rhombohedral CdAl$_{4}$P$_{4}$Te (No. 160)
functional: PBEsol
remark: without LO-TO splitting
highest-frequency Γ mode without LO–TO splitting: 442 cm⁻¹

SrThF6 (R-3)
functional: SG4
remark: without LO-TO splitting
highest-frequency Γ mode without LO–TO splitting: 558 cm⁻¹

cubic Cr$_{3}$Si (No. 223), (001) biaxial strain, ε = -1.2%
functional: PBEsol
remark: without LO-TO splitting
highest-frequency Γ mode without LO–TO splitting: 447 cm⁻¹

triclinic Ti$_{2}$S$_{4}$Br$_{3}$Cl (No. 1), lattice parameters set to Hf$_{2}$S$_{4}$Br$_{3}$Cl values
functional: r2SCAN+D3(BJ)
remark: without LO-TO splitting
highest-frequency Γ mode without LO–TO splitting: 590 cm⁻¹